Formula & Space group & Functional & Result \\
\hline
tetragonal CaSc$_{2}$In$_{9}$ & No. 123 & r2SCAN & EFG V$_{zz}$ (Ca) 0.77 ×10²¹ V/m²; EFG asymmetry (Ca) 0.00; abs(C$_{Q}$) for Ca 0.755 MHz; highest nuclear quadrupole resonance frequency of calcium 0.162 MHz; EFG V$_{zz}$ (Sc) -0.49 ×10²¹ V/m²; EFG asymmetry (Sc) 0.00 \\
Y5CuPb3 & P63/mcm & r2SCAN & Y 4d electron count per atom (filled states) 2.0; yttrium 4d band centre (filled states only, Fermi level at zero) -1.84 eV; Cu 3d electron count per atom (filled states) 9.7; copper 3d band centre (filled states only, Fermi level at zero) -3.34 eV; Pb 6s electron count per atom (filled states) 1.5; lead 6s band centre (filled states only, Fermi level at zero) -8.90 eV \\
triclinic Fr$_{3}$Am$_{2}$Cl$_{8}$ & No. 2 & HSE06 & calculated energy gap 0.15 eV \\
orthorhombic Ba$_{2}$InTiSe$_{5}$ & No. 36 & r2SCAN+rVV10 & nearest-neighbour bond length d(Ti–Se) 2.47 Å; nearest-neighbour bond length d(In–Se) 2.52 Å; nearest-neighbour bond length d(Ba–Se) 3.21 Å \\